Crystal; Case; Method; Remark; Binding energy of the Ir 4f7/2 photoemission line (zero at the Fermi level, calibrated using one measured line) [eV]; Ir 4f7/2 relative binding energy (substrate line set to zero) [eV]
Ir(111) with a quarter monolayer of O adsorbed at fcc hollows in a (2×2) pattern; "surface Ir atom (bonded to O and 9 Ir, and to C of the adsorbate; 1.0 Å below the adsorbate-free surface's top heavy atom; one of 2 alike) beside intact adsorbed dicobalt hexacarbonyl tert-butylacetylene, adsorbate coverage of 0.98 per nm²"; RPBE ΔSCF on r²SCAN+rVV10 geometries; "its lab check passed, but had no case like this; at best metastable, as a reacted form is lower"; 60.91; 0.10